Calculated properties

Mo3Si (trimolybdenum silicide) [Pm-3n], one S atom captured by the Si monovacancy, S coordinated by 12 Mo, vacancy formation energy included, S referenced to S2 gas and removed Si to elemental Si | r2SCAN+rVV10 on rescaled r2SCAN geometries (remark: not checked against measurements) | solution energy E_sol excluding zero-point energy: 1.74 eV | dissolution energy with r2SCAN zero-point correction: 1.75 eV
Al3Ru2 [I4/mmm], Au_{Ru} defect | PBEsol on r2SCAN geometries (remark: not checked against measurements) | heat of solution of gold (references: bulk Au and bulk Ru): 0.48 eV
amorphous ternary oxide containing gallium and zinc in a mole ratio of 5 to 1, O atom (bonded to 2 Ga and 1 Zn; 2.70 Å from the defect) at interstitial H (charge +1; as a hydroxyl; nearest metals Ga at 2.3 Å, Ga at 2.8 Å, Ga at 2.9 Å, Zn at 2.9 Å and Ga at 3.1 Å) | LAK on r2SCAN geometries (remark: such values missed their lab check; a learned potential made the glass) | ¹⁷O quadrupolar coupling constant C_Q: 5.37 MHz
glassy In2O3, O atom (bonded to 4 In at 2.06 to 2.35 Å), undefected host, quenched structure no. 6 | r²SCAN (remark: such values missed their lab check; a learned potential made the glass) | ¹⁷O quadrupolar coupling constant C_Q: 2.20 MHz | EFG tensor asymmetry: 0.18
the reaction SiH2I2* → SiH2I* + I* on Co/Si-terminated CoSi(100) precovered with 1.9 (Cp) per nm², 1.56 nm² cell | rev-vdW-DF2 (remark: this method missed its lab check on clean surfaces' barriers; the barrier may be too high, as the path starts above the reactants' lowest state) | reverse activation energy relative to the separately adsorbed products: 1.12 eV | energy of the activated complex relative to the reactant in the gas phase: -1.84 eV
bare W(110) surface, Al atom (bonded to 2 C and Cl, and to 3 W of the surface) of intact adsorbed AlMe2Cl, 0.88 nm⁻² coverage | r2SCAN ΔSCF on r2SCAN+rVV10 geometries (remark: not checked against measurements; at best metastable, as a reacted form is lower) | vacuum-referenced Al 2p3/2 BE shift (adsorbate-free substrate's work function added) from the vapor-phase Me2AlCl value for Al with bonds to 2 C and Cl: -2.83 eV | initial-state part of the Al 2p3/2 shift (relative to Al bonded to 2 C and Cl in gaseous AlMe2Cl, after adding the adsorbate-free surface's work function): 0.14 eV | final-state (screening) part of the Al 2p3/2 shift (relative to Al bonded to 2 C and Cl in gaseous AlMe2Cl, after adding the adsorbate-free surface's work function): -2.97 eV
a shorted capacitor of wurtzite Al0.67Sc0.33N (0001) on Pt(111) and under Ti(0001), 8 cation planes thick, ordered alloy with zigzag chains of the rarer cation, fcc Pt and hcp Ti strained to fit the film, single domain, polarized away from the top interface | PBEsol on r2SCAN+rVV10 geometries (remark: not checked against measurements; an electrode reconstructed; an interface reacted) | out-of-plane electric field Ez inside the film (negative if antiparallel to P): 6.1 MV/cm
rutile titanium(IV) oxide [P4_2/mnm], Ru_{Ti} defect, total spin moment of 2 μB in the +2 charge state and 3 μB in the +1 charge state | HSE (remark: depends on the cell's size; such energies were too low in their lab check) | vertical emission energy for radiative electron capture at charge state +2: 1.95 eV